First-principles data

According to DFT-r2SCAN, orthorhombic In$_2$CuSr in Cmcm has a stiffness matrix element C$_{44}$ of 22.8 GPa, a stiffness matrix element C$_{55}$ of 46.0 GPa and a stiffness matrix element C$_{66}$ of 21.0 GPa.
According to r²SCAN+U, Sr6Ti3MoO14 in Pmm2 has a stiffness matrix element C$_{11}$ of 314 GPa, a stiffness matrix element C$_{12}$ of 80.0 GPa, a stiffness matrix element C$_{13}$ of 87.5 GPa, a stiffness matrix element C$_{22}$ of 290 GPa, a stiffness matrix element C$_{23}$ of 91.6 GPa and a stiffness matrix element C$_{33}$ of 270 GPa.
According to r²SCAN + spin-orbit coupling, LiTaO3 in Cmcm has a spin-splitting energy ΔE (VB) of 0.00 meV, a valence-band spin-splitting constant of 0.00 eV Å, a spin splitting of the conduction band of 0.00 meV and a coefficient α of the linear-in-k spin splitting in the conduction band of 0.00 eV Å.
At the r²SCAN+U+rVV10 level, FrV2Cl8 in C2/m shows a V local moment of 1.32 Bohr magnetons.
At the DFT-r2SCAN level, tetragonal Ga$_3$Ag$_4$MgCa$_2$ in P-4m2 shows a width of the photon-energy range with hyperbolic dispersion of 0.00 eV and a mean ε2 over 800–2500 nm (interband only, no Drude term) of 30.
According to DFT-r2SCAN, cubic Mn in Im-3m has a real dielectric function ε$_1$(633 nm) of 3.5 and an Im(ε) at 633 nm of 8.0.
According to DFT-r2SCAN, rhombohedral ZnCu$_2$PdSc$_4$ in R-3m has a shortest Sc–Cu distance of 2.78 angstrom, a shortest Sc–Pd distance of 2.81 angstrom and a shortest Sc–Zn distance of 2.85 angstrom.
At the DFT-r2SCAN level, rhombohedral AuAgPd$_2$Sc$_4$ in R-3m shows a DOS(E$_F$) (with SOC) of 0.67 per eV per atom.
At the DFT-r2SCAN level, cubic MnMoVTi in F-43m shows a reflectance at 450 nm of 56 %, a reflectance at 550 nm of 54 %, a reflectance at 633 nm of 55 % and a reflectance at 650 nm of 55 %.
At the DFT-r2SCAN level, monoclinic Ga$_3$NiCa$_3$ in C2/m shows a plasma frequency ω$_p$ of 3.32 eV, an rms Fermi velocity ⟨v_F²⟩^(1/2) of 4.38 ×10⁵ m/s, a resistivity–mean free path product (ρλ) of 20.8 ×10⁻¹⁶ Ω m², a lowest plasma frequency ω$_p$ of 1.84 eV, a largest principal plasma frequency of 5.04 eV and a figure of merit ρλ along the optimal transport axis of 9.55 ×10⁻¹⁶ Ω m².
According to DFT-r2SCAN, tetragonal Ir$_4$MgY$_2$Si$_3$ in P-4m2 has a shortest Ir–Si distance of 2.36 angstrom, a shortest Mg–Ir distance of 2.53 angstrom and a shortest Y–Ir distance of 3.09 angstrom.
According to DFT-r2SCAN, hexagonal Al$_3$CuCa$_2$ in P6$_3$/mmc has an average Ca Bader charge of 1.28 e, an average Cu Bader charge of -1.31 e and an average Al Bader charge of -0.42 e.
According to DFT-r2SCAN, triclinic C$_{10}$H$_8$N$_2$O$_4$S in P-1 has a band gap E$_g$ neglecting spin-orbit coupling (r2SCAN) of 2.25 eV.
According to r²SCAN+rVV10, monoclinic FeRb$_3$Se$_4$ in C2 has a Fe-site V$_{zz}$ of -5.90 ×10²¹ V/m² and an EFG asymmetry parameter η at the Fe site of 0.29.
According to DFT-r2SCAN, HfZr2Ni4Bi2Sb2 in I-42m has an absolute value of eQV_zz/h at the zirconium nucleus of 10.6 MHz, a highest Zr NQR frequency of 3.18 MHz, a Ni-site V$_{zz}$ of -2.75 ×10²¹ V/m², an EFG asymmetry parameter η at the Ni site of 0.65, an absolute value of eQV_zz/h at the nickel nucleus of 10.8 MHz and a highest Ni NQR frequency of 5.75 MHz.
At the r²SCAN+U level, triclinic V$_3$NiO$_8$ in P1 shows a net magnetization of 0.26 T.
According to DFT-r2SCAN, Sn-119 Mossbauer data on tetragonal Sn$_4$ZnAg$_3$Ca$_2$ in P-4m2 has an average Mössbauer isomer shift (IS) referenced to CaSnO$_3$ or SnO$_2$ of 1.99 mm/s.
At the r²SCAN+rVV10 level, Li2LaPaTe4 in P2/m shows a DOS(E$_F$) (with SOC) of 0.51 per eV per atom.
At the DFT-r2SCAN level, RhIrCuSi in F-43m shows a bare Drude plasma energy of 5.86 eV, a lowest volume plasmon energy E$_p$ of 20.65 eV, a −ε$_1$/ε$_2$ at 633 nm of 0.03, a solar absorptance of an opaque sample of 42 %, a T$_{lum}$ (film thickness 10 nm) of 25 % and a mean ε2 over 800–2500 nm (interband only, no Drude term) of 20.
According to DFT-r2SCAN, Y2Zn2Ga in Cmmm has a shortest Zn–Zn distance of 2.54 angstrom, a shortest Zn–Ga distance of 2.75 angstrom and a shortest Y–Zn distance of 3.01 angstrom.
At the DFT-r2SCAN level, Na4Tb3ScS8 in R-3m shows an in-plane (ab) electron effective mass of 0.65 m_e and an electron effective mass along [001] of 1.2 m_e.
According to r²SCAN+rVV10, monoclinic C$_{13}$H$_{19}$NO$_5$ in P2$_1$ has a hole effective mass along b of 3.8 m_e.
At the DFT-r2SCAN level, monoclinic In$_2$Na$_2$SiS$_6$ in Cc shows a stiffness matrix element C$_{44}$ of 9.4 GPa, a stiffness matrix element C$_{55}$ of 14.4 GPa, a stiffness matrix element C$_{66}$ of 14.8 GPa, a stiffness matrix element C$_{15}$ of -1.7 GPa, a stiffness matrix element C$_{25}$ of -0.3 GPa and a stiffness matrix element C$_{35}$ of -4.3 GPa.
At the DFT-r2SCAN level, HfZrAu2Ga2 in P-6m2 shows a mean ε2 over 800–2500 nm (interband only, no Drude term) of 17.
According to DFT-r2SCAN, NiAs-type TiS has a Ti-site V$_{zz}$ of -1.27 ×10²¹ V/m², an EFG asymmetry parameter η at the Ti site of 0.00, an absolute value of eQV_zz/h at the titanium nucleus of 7.60 MHz, a highest Ti NQR frequency of 1.63 MHz, a S-site V$_{zz}$ of 2.54 ×10²¹ V/m² and an EFG asymmetry parameter η at the S site of 0.00.
At the r²SCAN+U level, orthorhombic Ce$_2$NCl$_2$F in Ibam shows a pressure coefficient of the band gap dE_g/dP of -59.0 meV/GPa, a calculated derivative of the band gap with respect to ln V of 3.95 eV, a calculated derivative of the smallest direct gap with respect to ln V of 3.95 eV, a logarithmic volume derivative of the magnetic moment of 0.04 and a bulk modulus (K) of 67.0 GPa.
At the r²SCAN+rVV10 level, SrAlSb in Pnma shows a plasma frequency ω$_p$ of 0.78 eV, an rms Fermi velocity ⟨v_F²⟩^(1/2) of 3.16 ×10⁵ m/s, a resistivity–mean free path product (ρλ) of 275 ×10⁻¹⁶ Ω m², a lowest plasma frequency ω$_p$ of 0.60 eV, a largest principal plasma frequency of 1.02 eV and a figure of merit ρλ along the optimal transport axis of 165 ×10⁻¹⁶ Ω m².
At the r²SCAN+U level, monoclinic WV$_2$RbO$_8$ in C2/m shows an abs(m$_{spin}$) on V (SOC) of 0.17 Bohr magnetons and an abs(m$_{spin}$) on W (SOC) of 0.34 Bohr magnetons.
According to DFT-r2SCAN, cubic AuAgMgY in F-43m has an ε$_2$^inter(0.5 eV) of 84, an ε$_2$^inter(0.75 eV) of 45, an ε$_2$^inter(1 eV) of 21, an ε$_2$^inter(1.25 eV) of 11, an ε$_2$^inter(1.5 eV) of 8.0 and an ε$_2$^inter(2 eV) of 4.5.
According to r²SCAN+rVV10, cubic SnIn$_4$S$_4$ in Pa-3 has a G of 17.7 GPa, a Young's modulus E of 45.0 GPa, a Poisson's ratio of 0.27, a crystal density of 4.90 g/cc, a bulk modulus (K) of 32.9 GPa and a Ranganathan–Ostoja-Starzewski anisotropy index of 0.43. In experiments on SnIn4S4 (cubic), the density is 4.981 g/cm³ (calculated from X-ray cell).
According to DFT-r2SCAN, hexagonal IrYGe in P-62m has a shortest Ir–Ge distance of 2.59 angstrom and a shortest Y–Ge distance of 2.87 angstrom.
At the DFT-r2SCAN level, hexagonal Ta$_3$CrS$_6$ in P6$_3$22 shows a plasma frequency ω$_p$ of 1.13 eV, an rms Fermi velocity ⟨v_F²⟩^(1/2) of 2.29 ×10⁵ m/s, a resistivity–mean free path product (ρλ) of 101 ×10⁻¹⁶ Ω m², a lowest plasma frequency ω$_p$ of 1.05 eV, a largest principal plasma frequency of 1.28 eV and a figure of merit ρλ along the optimal transport axis of 80.6 ×10⁻¹⁶ Ω m².